Calculated properties

crystal & system & theory & remark & result \\
\hline
insertion reaction In(CH$_{3}$)$_{3}$ + SiCl$_{2}$ → In(SiCl$_{2}$CH$_{3}$)(CH$_{3}$)$_{2}$ in the gas phase & - & PBE0-D3(BJ)//ωB97X-D3(BJ) & - & ΔH$_{r}$(T = 298 K) -214.5 kJ/mol \\
gas-phase reaction SeH(NEt2) → SeH(NHEt) + C2H4 & - & ωB97M-V//PBE0-D3(BJ) & not checked against measurements & 298 K reaction enthalpy 82.0 kJ/mol; reaction Gibbs free energy at 298 K and 1 bar 31 kJ/mol; reaction Gibbs free energy at 500 K and 1 bar -4 kJ/mol; reaction Gibbs free energy at 700 K and 1 bar -38 kJ/mol \\
the gas-phase reaction Zn(NMe2)2 + H2O → Zn(NMe2)(OH) + HNMe2 & - & ωB97M-V//PBE0-D3(BJ) & not checked against measurements & 298 K reaction enthalpy -26.8 kJ/mol; reaction Gibbs free energy at 298 K and 1 bar -36 kJ/mol; reaction Gibbs free energy at 500 K and 1 bar -45 kJ/mol; reaction Gibbs free energy at 700 K and 1 bar -53 kJ/mol \\
protonolysis channel of the gas-phase MoF$_{6}$ + CH$_{3}$CH(CH$_{3}$)OH reaction leading to Mo(CH$_{3}$CH(CH$_{3}$)O)F$_{5}$ + HF & - & PW6B95-D3(BJ)//ωB97X-D3(BJ) & the same calculation in ωB97M-V missed its lab check on transition metals' reaction enthalpies & ΔH$_{r}$(T = 298 K) -47.4 kJ/mol \\
gas-phase reaction Ir(thd)(chd) + NH3 → Ir(NH2)(chd) + Hthd & chd: 1,3-cyclohexadiene, thd: 2,2,6,6-tetramethyl-3,5-heptanedionato & ωB97M-V//PBE0-D3(BJ) & not checked against measurements & 298 K reaction enthalpy 106.1 kJ/mol; reaction Gibbs free energy at 298 K and 1 bar 91 kJ/mol; reaction Gibbs free energy at 500 K and 1 bar 79 kJ/mol; reaction Gibbs free energy at 700 K and 1 bar 67 kJ/mol \\
insertion reaction SnCl$_{4}$ + SiCl$_{2}$ → Sn(SiCl$_{3}$)Cl$_{3}$ in the gas phase & - & r²SCAN-D4//ωB97X-D3(BJ) & - & ΔH$_{r}$(T = 298 K) -197.9 kJ/mol \\
gas-phase reaction TiF$_{4}$ + HI → TiF$_{3}$I + HF & - & PBE0-D3(BJ)//ωB97X-D3(BJ) & the same calculation in ωB97M-V missed its lab check on transition metals' reaction enthalpies & ΔH$_{r}$(T = 298 K) 36.4 kJ/mol \\
the gas-phase reaction Zr(NHiPr)(NMe2)3 → Zr(NH2)(NMe2)3 + propene & - & CCSD(T)//PBE0-D3(BJ) & not checked against measurements & 298 K reaction enthalpy 70.0 kJ/mol \\
gas-phase protolysis RhCp(CO)2 + HI → RhI(CO)2 + CpH & - & PW6B95-D3(BJ)//ωB97X-D3(BJ) & the same calculation in ωB97M-V missed its lab check on transition metals' reaction enthalpies & ΔH$_{r}$(T = 298 K) 68.2 kJ/mol \\
the gas-phase ligand exchange NbCl5 + Al(N(CH3)2)3 → Nb(N(CH3)2)Cl4 + Al(N(CH3)2)2Cl & - & PBE0-D3(BJ)//ωB97X-D3(BJ) & not checked against measurements & ΔH$_{r}$(T = 298 K) -87.8 kJ/mol \\
the gas-phase reaction MoI4 → MoI3 + I & - & CCSD(T)//PBE0-D3(BJ) & not checked against measurements & ΔH$_{r}$(T = 298 K) 218.2 kJ/mol \\
gas-phase reaction BH2OC(CH3)(CHC(CH3)(O)) → BHOC(CH3)(CHC(CH3)(O)) + H & - & ωB97M(2)//PBE0-D3(BJ) & not checked against measurements & ΔH$_{r}$(T = 298 K) 250.8 kJ/mol \\